First-principles data

ωB97X-D3(BJ) run on gaseous BBr3(NHMe2), name: tribromo(dimethylamine)boron finished: Hirshfeld partial charge on boron = 0.04 e, lowest Hirshfeld (stockholder) charge at any one bromine centre = -0.15 e, most positive bromine Hirshfeld atomic charge = -0.14 e, Hirshfeld partial charge on the dimethylamine ligand = 0.40 e